Computed values

When Ni_6 on hydroxylated m-HfO2(-111) (2.3 terminal and 2.3 bridging OH groups per nm²) (lowest form found, unreacted with the surface) is calculated with HSE06+D3(BJ)//r2SCAN+rVV10 (remark: the same calculation in r2SCAN+rVV10 missed its lab check), the energy per atom to break the cluster up completely into isolated adatoms on the surface is 0.53 eV, the Eb = (E_slab + n E_atom − E_cluster/slab)/n is 2.54 eV and the energy required to break up into separate 4- and 2-atom clusters on the surface is 0.17 eV.

We ran r2SCAN+rVV10 on a cluster of 3 Mg atoms on adsorbate-free Ge(100) in the p(2×2) buckled-dimer reconstruction (lowest form found, unreacted with the surface) (remark: this method missed its lab check; may include a change of the surface itself; a much lower form may have been missed; the heaped form may be barely stable, or a saddle; the flat form isn't level) and found that its energy per atom to break the cluster up completely into isolated adatoms on the surface is 0.08 eV, its detachment energy of one atom to an isolated adatom is 0.16 eV, its formation energy per metal atom (reference: bulk metal) is -0.20 eV and its Eb = (E_slab + n E_atom − E_cluster/slab)/n is 2.01 eV.

We ran RPBE on 6-atom Sb nucleus on an Ir(111) substrate (lowest form found, unreacted with the surface) (remark: the same calculation in r2SCAN+rVV10 missed its lab check; a larger cell may hold a lower, longer shape) and found that its energy per atom to break the cluster up completely into isolated adatoms on the surface is -0.27 eV, its detachment energy of one atom to an isolated adatom is -0.73 eV, its Eb = (E_slab + n E_atom − E_cluster/slab)/n is 3.71 eV, its energy required to break up into separate 4- and 2-atom clusters on the surface is -0.97 eV and its energy required to break up into separate 3- and 3-atom clusters on the surface is -1.10 eV.

We ran r2SCAN+rVV10 on Nb_3 adsorbed on the (2×2) O(hcp)/Ru(0001) surface at 0.25 ML O coverage (lowest form found, including any reaction with the surface) (remark: this method missed its lab check; it reacts with the surface, and a lower structure may well be missing; a larger cell may hold a lower, longer shape; the slab's magnetism may be an artefact) and found that its energy per atom to break the cluster up completely into isolated adatoms on the surface is 1.07 eV, its formation energy per metal atom (reference: bulk metal) is -1.57 eV and its Eb = (E_slab + n E_atom − E_cluster/slab)/n is 8.33 eV.

When a 5-atom Sn nanocluster on a single-layer 1T-PtSe2 nanosheet (lowest form found, unreacted with the surface) is calculated with PBEsol (remark: the same calculation in r2SCAN+rVV10 missed its lab check), the energy per atom to break the cluster up completely into isolated adatoms on the surface is 0.97 eV, the detachment energy of one atom to an isolated adatom is 1.42 eV and the energy required to break up into separate 3- and 2-atom clusters on the surface is 1.98 eV.

When tungsten cluster (n = 5) on a graphene support (lowest form found, unreacted with the surface) is calculated with rev-vdW-DF2 (remark: the same calculation in r2SCAN+rVV10 missed its lab check), the energy per atom to break the cluster up completely into isolated adatoms on the surface is 4.35 eV, the detachment energy of one atom to an isolated adatom is 5.76 eV, the formation energy per metal atom (reference: bulk metal) is 3.68 eV, the Eb = (E_slab + n E_atom − E_cluster/slab)/n is 5.05 eV and the energy required to break up into separate 3- and 2-atom clusters on the surface is 6.52 eV.

We ran r2SCAN+rVV10 on Re_3 on clean β-Mo2N(001) (lowest form found, unreacted with the surface) (remark: this method missed its lab check; rests on an intact structure that is metastable against reacting with the surface; the slab's magnetism may be an artefact) and found that its energy per atom to break the cluster up completely into isolated adatoms on the surface is 0.66 eV, its detachment energy of one atom to an isolated adatom is 1.33 eV, its formation energy per metal atom (reference: bulk metal) is 2.17 eV and its Eb = (E_slab + n E_atom − E_cluster/slab)/n is 5.78 eV.

When Co_3 adsorbed on Cl-covered α-cristobalite SiO2(101) (4.9 Cl/nm²) (lowest form found, unreacted with the surface) is calculated with rev-vdW-DF2 (remark: the same calculation in r2SCAN+rVV10 missed its lab check; an atom lies within the surface; may include a change of the surface itself; rests on an intact structure that is metastable against reacting with the surface; a cluster reacted with the surface in this method; the flat form may be barely stable, or a saddle), the energy per atom to break the cluster up completely into isolated adatoms on the surface is 1.07 eV and the detachment energy of one atom to an isolated adatom is 2.09 eV.

When Rh_6 on clean RuAl(110) (lowest form found, unreacted with the surface) is calculated with r2SCAN+rVV10 (remark: this method missed its lab check; a larger cell may hold a lower, longer shape; the program warned about an electronic state; the slab's magnetism may be an artefact), the energy per atom to break the cluster up completely into isolated adatoms on the surface is 0.36 eV and the detachment energy of one atom to an isolated adatom is 0.78 eV.

We ran rev-vdW-DF2 on a cluster of 3 Rh atoms on adsorbate-free Si(100) in the p(2×2) buckled-dimer reconstruction (lowest form found, including any reaction with the surface) (remark: the same calculation in r2SCAN+rVV10 missed its lab check; an atom lies within the surface; the lowest form lies wholly beneath the top layer; it reacts with the surface, and a lower structure may well be missing) and found that its energy per atom to break the cluster up completely into isolated adatoms on the surface is 0.92 eV and its formation energy per metal atom (reference: bulk metal) is -0.39 eV.

We ran r2SCAN+rVV10 on a 6-atom Sn cluster on monolayer h-BN (lowest form found, unreacted with the surface) (remark: this method missed its lab check) and found that its energy per atom to break the cluster up completely into isolated adatoms on the surface is 2.22 eV, its detachment energy of one atom to an isolated adatom is 3.13 eV, its Eb = (E_slab + n E_atom − E_cluster/slab)/n is 2.77 eV, its energy required to break up into separate 4- and 2-atom clusters on the surface is 3.82 eV and its energy required to break up into separate 3- and 3-atom clusters on the surface is 4.39 eV.

We ran PBEsol on a 6-atom Sb cluster on bare RuO2(110) (lowest form found, unreacted with the surface) (remark: the same calculation in r2SCAN+rVV10 missed its lab check; a larger cell may hold a lower, longer shape; the slab's magnetism may be an artefact) and found that its energy per atom to break the cluster up completely into isolated adatoms on the surface is 0.46 eV, its detachment energy of one atom to an isolated adatom is 0.61 eV, its Eb = (E_slab + n E_atom − E_cluster/slab)/n is 3.58 eV, its energy required to break up into separate 4- and 2-atom clusters on the surface is 0.28 eV and its energy required to break up into separate 3- and 3-atom clusters on the surface is 0.28 eV.

We ran r2SCAN+rVV10 on Ni_4 cluster on the clean distorted cubic TaN(100) surface (lowest form found, unreacted with the surface) (remark: this method missed its lab check; a much lower form may have been missed; the slab's magnetism may be an artefact; the heaped form may be barely stable, or a saddle; a soft, vacancy-free slab, unlike the real crystal; the flat form isn't level) and found that its energy per atom to break the cluster up completely into isolated adatoms on the surface is 0.49 eV and its detachment energy of one atom to an isolated adatom is 0.64 eV.

We ran PBEsol on Nb_4 on clean AlN(10-10) (lowest form found, unreacted with the surface) (remark: the same calculation in r2SCAN+rVV10 missed its lab check; the flat form isn't level) and found that its energy per atom to break the cluster up completely into isolated adatoms on the surface is 1.51 eV, its detachment energy of one atom to an isolated adatom is 1.90 eV, its formation energy per metal atom (reference: bulk metal) is 1.81 eV and its energy required to break up into separate 2- and 2-atom clusters on the surface is 3.19 eV.

When an adsorbed Nb6 cluster on otherwise adsorbate-free wurtzite ZnO(10-10) (lowest form found, unreacted with the surface) is calculated with HSE06+D3(BJ)//r2SCAN+rVV10 (remark: the same calculation in r2SCAN+rVV10 missed its lab check; a larger cell may hold a lower, longer shape; rests on an intact structure that is metastable against reacting with the surface; the flat form isn't level), the energy per atom to break the cluster up completely into isolated adatoms on the surface is 1.64 eV, the Eb = (E_slab + n E_atom − E_cluster/slab)/n is 4.92 eV and the energy required to break up into separate 4- and 2-atom clusters on the surface is 2.10 eV.

When a 4-atom Fe cluster on TiN(111) terminated by a complete F layer at the positions of the next N layer (lowest form found, unreacted with the surface) is calculated with r2SCAN+rVV10 (remark: this method missed its lab check; rests on an intact structure that is metastable against reacting with the surface; an idealized termination), the energy per atom to break the cluster up completely into isolated adatoms on the surface is 1.48 eV, the detachment energy of one atom to an isolated adatom is 2.56 eV, the formation energy per metal atom (reference: bulk metal) is 2.83 eV, the Eb = (E_slab + n E_atom − E_cluster/slab)/n is 2.05 eV and the energy required to break up into separate 2- and 2-atom clusters on the surface is 3.48 eV.

When a cluster of 2 Co atoms on the bare monoclinic WO3(001) surface (lowest form found, unreacted with the surface) is calculated with r2SCAN+rVV10 (remark: this method missed its lab check; may include a change of the surface itself; an atom lies within the surface), the energy per atom to break the cluster up completely into isolated adatoms on the surface is -0.48 eV and the detachment energy of one atom to an isolated adatom is -0.95 eV.

When Ru_6/α-Al2O3(0001) (fluorinated surface, 15.3 bridging F nm⁻²) (lowest form found, unreacted with the surface) is calculated with rev-vdW-DF2 (remark: the same calculation in r2SCAN+rVV10 missed its lab check), the energy per atom to break the cluster up completely into isolated adatoms on the surface is 3.79 eV, the detachment energy of one atom to an isolated adatom is 5.13 eV, the formation energy per metal atom (reference: bulk metal) is 3.25 eV, the Eb = (E_slab + n E_atom − E_cluster/slab)/n is 3.91 eV, the energy required to break up into separate 4- and 2-atom clusters on the surface is 5.97 eV and the energy required to break up into separate 3- and 3-atom clusters on the surface is 6.94 eV.

We ran PBEsol on a 6-atom W cluster on bare monoclinic ZrO2(-111) (lowest form found, unreacted with the surface) (remark: the same calculation in r2SCAN+rVV10 missed its lab check; rests on an intact structure that is metastable against reacting with the surface) and found that its energy per atom to break the cluster up completely into isolated adatoms on the surface is 2.99 eV, its detachment energy of one atom to an isolated adatom is 3.75 eV, its formation energy per metal atom (reference: bulk metal) is 2.76 eV, its Eb = (E_slab + n E_atom − E_cluster/slab)/n is 6.38 eV, its energy required to break up into separate 4- and 2-atom clusters on the surface is 4.75 eV and its energy required to break up into separate 3- and 3-atom clusters on the surface is 4.98 eV.

We ran r2SCAN+rVV10 on Zn_4 on clean TaC(100) (lowest form found, unreacted with the surface) (remark: this method missed its lab check) and found that its energy per atom to break the cluster up completely into isolated adatoms on the surface is 0.59 eV, its detachment energy of one atom to an isolated adatom is 0.91 eV, its formation energy per metal atom (reference: bulk metal) is 0.39 eV, its Eb = (E_slab + n E_atom − E_cluster/slab)/n is 1.30 eV and its energy required to break up into separate 2- and 2-atom clusters on the surface is 1.07 eV.

We ran PBEsol on W_4 on clean β-Si3N4(0001) (lowest form found, unreacted with the surface) (remark: the same calculation in r2SCAN+rVV10 missed its lab check; the intact adatom is only metastable; the surface is metastable, as it has a lower form) and found that its energy per atom to break the cluster up completely into isolated adatoms on the surface is 0.05 eV and its detachment energy of one atom to an isolated adatom is -0.37 eV.

We ran r2SCAN+rVV10 on a 3-atom Pd cluster on monolayer MoTe2 (lowest form found, unreacted with the surface) (remark: this method missed its lab check; a much lower form may have been missed; rests on an intact structure that is metastable against reacting with the surface) and found that its energy per atom to break the cluster up completely into isolated adatoms on the surface is 0.11 eV, its detachment energy of one atom to an isolated adatom is 0.52 eV and its Eb = (E_slab + n E_atom − E_cluster/slab)/n is 2.98 eV.

When 3-atom Zn nucleus on a Cu(111) substrate (lowest form found, unreacted with the surface) is calculated with PBEsol (remark: the same calculation in r2SCAN+rVV10 missed its lab check), the energy per atom to break the cluster up completely into isolated adatoms on the surface is 0.09 eV, the detachment energy of one atom to an isolated adatom is 0.28 eV, the formation energy per metal atom (reference: bulk metal) is 0.08 eV and the Eb = (E_slab + n E_atom − E_cluster/slab)/n is 1.51 eV.

When 4-atom Sb nucleus on an Ag(111) substrate (lowest form found, unreacted with the surface) is calculated with RPBE (remark: the same calculation in r2SCAN+rVV10 missed its lab check), the energy per atom to break the cluster up completely into isolated adatoms on the surface is 0.42 eV, the detachment energy of one atom to an isolated adatom is 0.41 eV, the Eb = (E_slab + n E_atom − E_cluster/slab)/n is 2.47 eV and the energy required to break up into separate 2- and 2-atom clusters on the surface is 0.75 eV.

When the Ru_5 cluster supported on bare rutile TiO2(110) (lowest form found, unreacted with the surface) is calculated with rev-vdW-DF2 (remark: the same calculation in r2SCAN+rVV10 missed its lab check; the intact adatom is only metastable; depends on the slab's thickness), the energy per atom to break the cluster up completely into isolated adatoms on the surface is 1.67 eV and the detachment energy of one atom to an isolated adatom is 2.55 eV.

When Pd_6 cluster adsorbed on a freestanding MoS2 monolayer with a top-side S vacancy concentration of 1/16 (lowest form found, unreacted with the surface) is calculated with PBEsol (remark: the same calculation in r2SCAN+rVV10 missed its lab check; each separated part has a vacancy of its own), the energy per atom to break the cluster up completely into isolated adatoms on the surface is -1.11 eV, the detachment energy of one atom to an isolated adatom is -0.86 eV, the energy required to break up into separate 4- and 2-atom clusters on the surface is -0.43 eV and the energy required to break up into separate 3- and 3-atom clusters on the surface is -0.17 eV.

We ran r2SCAN+rVV10 on a 2-atom Ti cluster on bare C54-TiSi2(001) (lowest form found, including any reaction with the surface) (remark: this method missed its lab check; may include a change of the surface itself; it reacts with the surface, and a lower structure may well be missing; the thin slab distorts; the surface is metastable, as it has a lower form) and found that its energy per atom to break the cluster up completely into isolated adatoms on the surface is -1.39 eV, its formation energy per metal atom (reference: bulk metal) is -0.94 eV and its Eb = (E_slab + n E_atom − E_cluster/slab)/n is 5.81 eV.

We ran r2SCAN+rVV10 on 2-atom Mn nucleus on a Ti(0001) substrate (lowest form found, unreacted with the surface) (remark: this method missed its lab check; the slab's magnetism may be an artefact; its magnetic state differs between methods) and found that its energy per atom to break the cluster up completely into isolated adatoms on the surface is 0.07 eV, its detachment energy of one atom to an isolated adatom is 0.13 eV and its Eb = (E_slab + n E_atom − E_cluster/slab)/n is 3.15 eV.

We ran r2SCAN+rVV10 on Mg_4 cluster on 1L-MoSe2 (lowest form found, unreacted with the surface) (remark: this method missed its lab check; a larger cell may hold a lower, longer shape) and found that its energy per atom to break the cluster up completely into isolated adatoms on the surface is 0.39 eV, its detachment energy of one atom to an isolated adatom is 0.48 eV, its formation energy per metal atom (reference: bulk metal) is 1.00 eV, its Eb = (E_slab + n E_atom − E_cluster/slab)/n is 0.81 eV and its energy required to break up into separate 2- and 2-atom clusters on the surface is 0.77 eV.

When Fe_2 on clean MgO(100) (lowest form found, unreacted with the surface) is calculated with r2SCAN+rVV10 (remark: this method missed its lab check), the energy per atom to break the cluster up completely into isolated adatoms on the surface is 0.25 eV, the detachment energy of one atom to an isolated adatom is 0.50 eV, the formation energy per metal atom (reference: bulk metal) is 2.93 eV and the Eb = (E_slab + n E_atom − E_cluster/slab)/n is 1.96 eV.

We ran PBEsol on a 5-atom In cluster on monolayer 1T-SnS2 (lowest form found, unreacted with the surface) (remark: the same calculation in r2SCAN+rVV10 missed its lab check) and found that its energy per atom to break the cluster up completely into isolated adatoms on the surface is -0.19 eV, its detachment energy of one atom to an isolated adatom is -0.28 eV, its Eb = (E_slab + n E_atom − E_cluster/slab)/n is 2.38 eV and its energy required to break up into separate 3- and 2-atom clusters on the surface is -0.33 eV.

When a 3-atom Zn cluster on Mo(110) (lowest form found, unreacted with the surface) is calculated with RPBE (remark: the same calculation in r2SCAN+rVV10 missed its lab check), the energy per atom to break the cluster up completely into isolated adatoms on the surface is 0.08 eV, the detachment energy of one atom to an isolated adatom is 0.16 eV, the formation energy per metal atom (reference: bulk metal) is -0.48 eV and the Eb = (E_slab + n E_atom − E_cluster/slab)/n is 1.22 eV.